[HSE06] Sn3Zn4Ag4O12 (space group #156): formation enthalpy = -1.16 eV atom⁻¹
[r²SCAN] NiBa3O4 (space group #167): mean atomic volume = 18.4 A^3/atom
[r²SCAN] Nb2RhBa2TlO9 (space group #164): magnetic moment = 0.00 μ_B/atom
[GW (G0W0@r2SCAN)] RhAuS2 (space group #166), start: r²SCAN: calculated energy gap = 1.43 eV
[r2SCAN+rVV10] (0001) Ba2K2O3 surface (space group #166): ionisation potential from a semi-local functional = 1.28 eV, CBM depth below vacuum (semi-local functional) = -1.55 eV
[r²SCAN] HfCo2Si (space group #62) (remark: the magnetic order is undecided): maximum local moment m_max = 0.79 μB, saturation magnetization = 0.00 T, magnitude of the spin polarization at the Fermi level = 0.00 %, energy change from FM to the most stable non-FM ordering = -5 meV per magnetic atom
[LDA] Pt2Ir2RhNi (space group #10): incompressibility = 328 GPa
[r²SCAN] Cs3LiMo6Se8 (space group P-1): formation enthalpy = -0.88 eV atom⁻¹